{"formula": "clean tungsten (110) surface", "case": "reaction HfCl4 → HfCl3* + Cl* at a full inhibitor layer of ethanol (bound by EtOH → C2H5O* + ½ H2; 6.7 per nm²), 1.48 nm² supercell, gas pressure 10 Pa", "xc": "transition-state theory on rev-vdW-DF2//r2SCAN+rVV10", "remark": "not checked against measurements; a product has no bond to the surface, and might desorb; from a constrained structure, not a true saddle; includes a rearrangement of the surface; the inhibitors move aside, over an unknown barrier; the top may be a constrained point on the way into the layer; with estimated vibrations", "log10 of the reverse rate constant in s⁻¹ (250 °C)": -6.7}